Within r²SCAN, a Si dangling bond (backed by three Si) near the interface of Al2O3 on Si(001) (0.5 Å into the Si from interface 2, the lower (001) face of Si against Al2O3, total charge 0, reaction: Si• + HF → Si-F + H) (remark: one path at one site in one model; the released atom ends up bonded, not free; an end point may not be fully relaxed; not checked against measurements) is found to have a ΔE$_{IS}$ vs. DB⁰ + HF(g) of -0.42 eV and a reaction energy referenced to isolated reactants, with the products fully separated of 0.10 eV. Within r2SCAN+rVV10, silicon dangling bond with two Si neighbors and one O neighbor, near the interface between Si(001) and SiO$_{2}$ (1.2 Å into the Si from interface 1, total charge 0, reaction: Si• + HF → Si-F + H) (remark: one path at one site in one model; the released atom ends up bonded, not free; not checked against measurements) is found to have a ΔE$_{IS}$ vs. DB⁰ + HF(g) of -0.49 eV, an E$_{FS}$ relative to neutral DB + HF(g) of -1.53 eV and a reaction energy referenced to isolated reactants, with the products fully separated of -0.39 eV. Within r²SCAN, a C dangling bond (backed by three C, a C on a Si site of the top layer) near the interface of SiO2 on the polar faces of 4H-SiC (model 4) (0.9 Å into the 4H-SiC from interface 1, the Si face, (0001), of 4H-SiC against SiO2, total charge 0, reaction: C• + HF → C-F + H) (remark: one path at one site in one model; not checked against measurements) is found to have a ΔE$_{IS}$ vs. DB⁰ + HF(g) of -0.25 eV, a saddle-point energy relative to the neutral dangling bond and HF at infinite separation of 2.24 eV, an E$_{FS}$ relative to neutral DB + HF(g) of 1.46 eV and a reaction energy referenced to isolated reactants, with the products fully separated of 1.47 eV. a Si dangling bond (backed by two N and one O) near the interface of Si4O5N2 on Si(001) (1.9 Å into the amorphous Si4O5N2 from interface 1, total charge 0, reaction: Si• + HF → Si-F + H) was studied in r²SCAN (remark: one path at one site in one model; the bonds that change differ from those named; the released atom ends up bonded, not free; may include a change elsewhere in the stack; not checked against measurements), where its ΔE$_{IS}$ vs. DB⁰ + HF(g) equals -0.38 eV, its saddle-point energy relative to the neutral dangling bond and HF at infinite separation equals 0.60 eV and its reaction energy referenced to isolated reactants, with the products fully separated equals -0.83 eV. Within r²SCAN, a Si dangling bond (backed by two Si and one O) near the interface of SiO2 on Si0.75Ge0.25(001) strained to Si (0.7 Å into the Si0.75Ge0.25 from interface 2, total charge 0, reaction: Si• + HF → Si-F + H) (remark: one path at one site in one model; the released atom ends up bonded, not free; not checked against measurements) is found to have a ΔE$_{IS}$ vs. DB⁰ + HF(g) of 0.27 eV, a saddle-point energy relative to the neutral dangling bond and HF at infinite separation of 1.04 eV, an E$_{FS}$ relative to neutral DB + HF(g) of -0.65 eV and a reaction energy referenced to isolated reactants, with the products fully separated of 0.17 eV.